Within r2SCAN+rVV10, OH on clean monoclinic HfO2(001) (coverage 0.95 × 10¹⁴ cm⁻², molecular state) (remark: the surface is metastable, as it has a lower form; a bond of the surface opens) is found to have a deformation energy of the surface of 3.06 eV, an energy cost of distorting the adsorbate from its free geometry to its adsorbed geometry of 0.01 eV, an adsorbate-slab interaction energy, excluding deformation energies of -5.86 eV, a nonlocal vdW term of the adsorption energy of -0.15 eV, a ΔZPE_ads of 0.14 eV and a highest harmonic wavenumber of the adsorbate of 3798 cm⁻¹.

SiMe3Cl adsorbed on Ru(0001), with a full layer of H in fcc hollows (coverage 0.99 × 10¹⁴ cm⁻², molecular state) was studied in r2SCAN+rVV10, where its deformation energy of the surface equals 0.00 eV, its energy cost of distorting the adsorbate from its free geometry to its adsorbed geometry equals 0.00 eV, its adsorbate-slab interaction energy, excluding deformation energies equals -0.42 eV and its nonlocal vdW term of the adsorption energy equals -0.35 eV.